We ran ωB97X-D3(BJ) on gaseous LaPhCl2⁺ (doublet, rearranged, cation of: dichloro(phenyl)lanthanum) and found that its shortest La-C distance is 2.942 Å and its shortest La-Cl distance is 2.542 Å.